Calculated properties

Calculations on a sheet of TiSnS2TeSe with MACE-MPA-0 (machine-learned potential) yield an E$_{mix}$ (reference: TiSnS$_2$Se$_2$ and TiSnS$_2$Te$_2$ sheets of the same type) of -1.335 meV/atom.